RuZr6Si2 in No. 189; PBEsol+DMFT; largest lasting moment of a d shell in the paramagnet: 0.058 μB; largest instantaneous moment of a d shell: 1.498 μB; mass enhancement of the quasiparticles: 1.012